## a-InGaZnO4 at a low density of 4.75 g/cm³, Zn atom (with a share of the trapped electrons; neighbours O at 1.92 and 2.02 Å; nearest metal Zn at 2.32 Å; 4.16 Å from the defect) at interstitial H (charge -1; as a hydroxyl; nearest metals Zn at 2.4 Å, Zn at 2.4 Å, Zn at 2.5 Å, Zn at 2.5 Å and Ga at 2.6 Å)
r2SCAN ΔSCF results
remark: not checked against measurements; a learned potential made the glass; it may ionize in a larger cell; metals trap two of the electrons, and in HSE06 such forms are almost never as stable as charge +1; without the cell's charged background, about 0.2 eV higher per unit of positive charge
Zn 2p BE shift vs. mean Zn BE of the defect-free film: -0.33 eV

## a-SiO2 on a-InGaZnO4, Zn atom (bonded to 4 O at 1.94 to 2.00 Å; 4.1 Å from the defect's centre; 3.1 Å into the amorphous InGaZnO4 from the interface) at a Ga vacancy with added H (charge -2; 2.9 Å into the amorphous InGaZnO4 from the interface) in a stack
PBEsol ΔSCF on HSE06 geometries results
remark: atoms' shifts narrowly missed their lab check; one small model of the interface; includes a wider rearrangement of the stack
Zn 2p core-level shift relative to the same atom in the defect-free structure: -0.72 eV
Zn 2p core-level shift in the initial-state approximation, with respect to the same atom in the absence of the defect: -0.70 eV
final-state contribution to the Zn 2p core-level shift relative to the same atom without the defect: -0.02 eV